Simulation summary

Q: What does r²SCAN+rVV10 give for Zr2STe3 (space group #6)?
A: The D_calc is 5.600 g/cm³, the mean nearest-neighbour distance is 2.734 Å, the cell parameter a is 6.691 Å, the b is 3.911 Å, the length of lattice vector c is 6.769 Å and the β (conventional cell) is 90.86 degrees.

Task: estimate the MACE-MPA-0 (machine-learned potential) result for PbSrAsSbO6 (space group #216).
Answer: E_f -1.65 eV per atom

Q: What does PBEsol give for Ga2SeS (space group #10) (-0.5% uniaxial deformation along [010])?
A: The reciprocal of the direction-averaged inverse hole effective mass is 0.553 m_0, the E(ε) − E(0) is 0.160 meV per atom and the uniaxial stress σ (positive in tension) is -0.431 GPa.

Q: What does PET-OMat-S (machine-learned potential) give for PdIn4 (space group I41/a)?
A: The elastic constant C44 is 12.57 GPa, the ν_VRH is 0.388, the longitudinal acoustic velocity (polycrystalline average) is 2.797 km s⁻¹, the transverse elastic wave velocity in the polycrystal is 1.199 km s⁻¹ and the elastic Debye temperature θD is 138.2 K.

Task: estimate the Hartree-Fock result for C17H22B10 (space group #2) (under 2 GPa pressure).
Answer: computed bandgap 7.56 eV

Q: What does MACE-MPA-0 (machine-learned potential) give for the Sc-Pd-Ga compound ScPd2Ga4 (space group #166)?
A: The lowest ω_opt(Γ) (< 0 if imaginary) is 68.15 cm⁻¹.

Q: What does PBEsol+DMFT give for the Cr-Mo-Ir compound CrMoIr2 (space group #10) (in the CrFeIr2 lattice)?
A: The maximum PM-phase persistent d-shell moment is 0.259 μB, the maximum instantaneous local moment of a d shell is 1.971 μB and the m*/m_band is 1.167.

Task: estimate the LDA result for Hf2VS6 (space group R-3).
Answer: near-Fermi-level density of states (DOS, window half-width ≈ 0.2 eV) 0.498 states/eV per atom, spin polarization near the Fermi level 93.47 % and maximum site-projected spin moment 0.951 μB